Calculated properties

[GGA-PBEsol] Ba3ZrHf2O9 in P4/mmm, Fe substituting for Hf, 1 in 4 (remark: doubtful): energy of substitution = 7.66 eV
[HSE06@PBE] rubidium gold oxide RbAuO in I4/mmm, no. 139, (110) face, 7.0 Å thin film: theoretical energy gap = 2.90 eV
[GGA-PBEsol] ordered Sc0.6Al0.2In0.2N in Cm, no. 8: electron effective mass = 0.50 m_e
[GGA-PBEsol] Sc2TiSiO7 in Cm: average volume per atom = 12.2 A^3/atom
[GGA-PBE] hafnium titanium tin oxide HfTi2SnO8 in P3m1, no. 156 (remark: doubtful): electron effective mass = 5.63 m_e
[PET-OMAD-S (machine-learned potential)] Ga3In3SeS2Te3, nanosheet: formation energy per atom = -0.33 eV per atom
[GGA-PBE] GeSe, Cl substituting for Se in a sheet, under -1% of biaxial strain in its plane, 1 in 16 (remark: doubtful: the moment doesn't fit the electron count, so bands are partly filled on this k-mesh): total spin magnetic moment of the cell = 0.500 μ_B, maximum local spin moment = 0.024 μ_B
[GGA-PBEsol] ordered Cd0.5Zn0.5Te in P3m1, no. 156, indium atom occupying a cadmium lattice site (site 2 of 3), x_In = 8.33%: lattice parameter a = 4.434 Å, c-axis length = 22.01 Å, average nearest-neighbor distance at the 4-coordinate dopant site = 2.855 Å, relative change in volume per atom = 0.791 %
[optB88-vdW] 2H-WTe2, nanosheet, 3 monolayers: valence band maximum below the vacuum level = 4.65 eV
[vdW-DF2] 1T-TaS2 in P-3m1, Sc substituting for Ta, 25% Sc: N(E) within ~0.4 eV of E_F = 0.399 states/eV per atom
[WC] BiCu in P63/mmc, (11-20) surface, 8.8 Å film: N(E) within ~0.2 eV of E_F = 0.353 states/eV per atom
[GGA-PBE] epsilon-Ag3Sn in Pmmn, (100) surface, 4.9 Å film: WF = 4.33 eV
[GGA-PBEsol] CoRuGeSi(100) surface in P21, no. 4, 9.2 Å thin film: WF = 4.40 eV
[revPBE] gallium antimonide GaSb, film, in (110) orientation,, t ≈ 9 Å, outermost Sb atoms replaced with N: theoretical energy gap = 0.00 eV
[MACE-MPA-0 (machine-learned potential)] ZrHfCN in P3m1, no. 156, neutral carbon-on-nitrogen antisite defect, 36-atom supercell, referenced to the pure elements: formation energy = 1.84 eV
[GGA-PBE] CoPdO2 delafossite: average volume per atom = 10.5 A^3/atom
[GGA-PBE] niobium molybdenum germanide NbMoGe4 in Pmc21, no. 26, neutral niobium interstitial, 24-atom supercell, referenced to the pure elements (remark: doubtful: it includes the strain energy of another functional's geometry): formation energy = 4.61 eV
[AM05] WC-type NbN in P-6m2 (remark: doubtful: it includes the strain energy of another functional's geometry): formation energy per atom = -1.25 eV per atom [observed: NbN (phase not stated): formation enthalpy = -56.2 kcal/mol (298 K)]
[LDA+U] Bi5SbSe3Te3 in P3m1, no. 156: theoretical HOMO-LUMO gap = 0.000 eV
[AM05] rocksalt ScN(110) surface, 9.5 Å thin film (remark: doubtful: it includes the strain energy of another functional's geometry): E_surf = 2.89 J/m2
[GGA-PBEsol] Ce2ZrO6 in P-3m1, (10-10) surface, 13.0 Å film: valence band maximum below the vacuum level = 5.41 eV
[GGA-PBE] indium gallium aluminum phosphide InGa3Al2P6 in P3m1, no. 156, neutral vacant phosphorus site (site 3 of 6), simulation box of 36 atoms: average outward breathing displacement of the defect's nearest neighbours = -0.160 Å, maximum host-atom displacement = 0.237 Å
[GGA-PBEsol] manganese phosphide MnP, film, in (100) orientation,, thickness ≈ 10 Å: net magnetization = 0.75 μB per atom
[GGA-PBEsol] LuNi2B2C in I4/mmm, (100) surface, 5.1 Å film: E_surf = 2.57 J/m2
[PBE+D3(BJ)] ordered TaW0.5Mo0.5S4 in Pmm2, no. 25: lattice parameter a = 3.226 Å, cell length b = 12.02 Å, c-axis length = 5.592 Å
[GGA-PBEsol] indium telluride InTe in C2/m, no. 12, (110) face, 16.6 Å thin film: valence band maximum below the vacuum level = 5.15 eV
[PET-MAD-S 1.6 (machine-learned potential)] shandite (Pb2Ni3S2), arsenic atom occupying a lead lattice site (8-fold site), site fraction 1/8: energy of substitution = 0.67 eV
[DFT-LDA] ordered TiSi0.75Ge0.25 in Fmmm, no. 69, neutral germanium-on-titanium antisite defect (site 2 of 2), 32-atom supercell, referenced to the pure elements (remark: doubtful: it includes the strain energy of another functional's geometry): formation energy = 1.34 eV
[MACE-MPA-0+D3(BJ) (machine-learned potential)] In4N2PAs in I-42m, neutral As vacancy, 32-atom cell, from the pure elements: formation energy = 1.24 eV
[MACE-MPA-0 (machine-learned potential)] ordered PbS0.25Se0.5Te0.25 in Cm, no. 8 (remark: doubtful: it includes the strain energy of another functional's geometry): formation energy per atom = -0.46 eV per atom
[GGA-PBEsol] defect stannite In2ZnSe4(101) surface, 15.3 Å thin film: CBM depth below vacuum = 4.83 eV
[r²SCAN] manganese zinc telluride MnZn2Te3 in Cm, no. 8: maximum local spin moment = 4.343 μ_B